Mg2GeSiN4 (space group P21), Ga substituting for Si, 1 in 4 by DFT (PBE) (remark: doubtful: it includes the strain energy of another functional's geometry) -> ΔE_sub 4.1 eV
TlGaSSe (space group P3m1, No. 156), I_Se center (next to 3 Ga), on 1 of 8 sublattice sites by MACE-MPA-0+D3(BJ) (machine-learned potential) -> ΔE_sub 0.1 eV